Calculations on Ge2Si3 (Imm2) with GFN1-xTB (tight binding) yield a cell volume per atom of 22.9 Å^3/atom.
With hybrid DFT (HSE06), we obtain for the copper magnesium hafnium oxide Cu2MgHfO4 (P-3m1) (on the lattice of Cu2CdHfO4) a calculated band gap of 0.44 eV.
Calculations on PtPdCo2 intermetallic (C2/m) with SevenNet-0 (machine-learned potential) yield a G_VRH of 67.60 GPa, a Young's modulus (Voigt–Reuss–Hill average) of 180.7 GPa, a polycrystalline Poisson's ratio ν (Hill average) of 0.336, an aggregate compressional wave velocity V_P of 4.609 km/s, a v_t (polycrystal) of 2.289 km/s and a Debye temperature derived from elastic moduli of 321.3 K.
With DFT (r2SCAN), we obtain for the indium gallium sulfide InGaS3 (C2/m) (remark: doubtful) a directionally averaged hole effective mass (harmonic mean) of 1.022 m_e.
Calculations on HZO (Pmmn) (-0.8% uniaxial strain along [100]) with SevenNet-l3i5 (machine-learned potential) yield a cell volume per atom of 11.5 Å^3/atom.
With DFT-PBEsol, we obtain for dhcp copper (remark: doubtful) an electronic density of states near the Fermi level (within about 0.2 eV) of 0.309 states/eV per atom.
Calculations on zinc metastannate (Ibam) with DFT-PBE yield a ρ_calc of 4.321 g cm⁻³, an average distance from each atom to its closest neighbor of 1.970 Å, a length of lattice vector a of 10.44 Å, a b-axis lattice constant of 11.40 Å, a cell parameter along the c axis of 5.998 Å and a mean bond length between the Sn site and its 4 nearest neighbours of 1.962 Å.
With PET-OMat-S (machine-learned potential), we obtain for ZrSiC2 (P3m1) a heat of formation of -0.02 eV per atom.
Calculations on Nb2Ni2GeSi3 (Pm) with SevenNet-l3i5 (machine-learned potential) (remark: doubtful: it relaxed to a cell whose proportions differ from the given one's by over 8%) yield a heat of formation of -0.41 eV per atom.
Calculations on the tantalum niobium oxide TaNbO5 (I4mm) with DFT (LDA) yield a cell volume per atom of 18.5 Å^3/atom.
With DFT-PBE, we obtain for the hafnium titanium germanide HfTiGe2 (Cmmm) (+3% uniaxial strain along [010]) an electronic density of states near the Fermi level (within about 0.2 eV) of 0.505 states/eV per atom, a strain energy E_s of 3.943 meV/atom and a σ (uniaxial, tension positive) of 2.625 GPa.
With MACE-MPA-0 (machine-learned potential), we obtain for Sn2GeSiO8 (Pmmm) (+1% biaxial strain in the (100) plane) a strain energy E_s of 1.968 meV/atom and a mean biaxial stress (tension positive) of 2.866 GPa.
With DFT-PBEsol, we obtain for Mg3ZnSe4 (R-3m) (+4.5% shear strain between [0001] and [1-100]) a strain energy E_s of 5.220 meV/atom and a τ of 1.893 GPa.
Calculations on zinc silicon nitride (P-6m2) with PBE+D3 (remark: doubtful: it includes the strain energy of another functional's geometry) yield a heat of formation of 0.39 eV per atom.
Calculations on HgGaSe2 (I-42m) with rVV10 (remark: doubtful: it includes the strain energy of another functional's geometry) yield a heat of formation of -0.21 eV per atom.
Calculations on CuPt-ordered InGaSb2 (-1% biaxial strain in the (0001) plane) with PET-OMat-S (machine-learned potential) yield a lowest zone-centre optic mode frequency (negative when imaginary) of 31.83 cm-1.